Simulation summary

When an In atom (neighbours O at 2.07, 2.15, 2.15, 2.20, 2.23 and 2.31 Å; nearest metal Ga at 2.99 Å; 4.33 Å from the defect) at interstitial H (charge 0; as H on metal; nearest metals Zn at 1.7 Å, Zn at 1.9 Å, In at 2.7 Å, Ga at 2.9 Å and Ga at 3.1 Å) in amorphous InGaZnO4 (cooled at 270 K/ps) is calculated with LAK on r2SCAN geometries (remark: a learned potential made the glass; the structure isn't a minimum in HSE06; the isotropic part lacks core polarization; this form is never the stable one in HSE06), the isotropic hyperfine interaction with the indium-115 nucleus is -21.0 MHz, the principal hyperfine parameter Aii of ¹¹⁵In (smallest in magnitude) is -17.8 MHz, the principal ¹¹⁵In hyperfine coupling constant of intermediate magnitude is -22.3 MHz and the ¹¹⁵In HFCC (largest-magnitude principal component) is -23.0 MHz.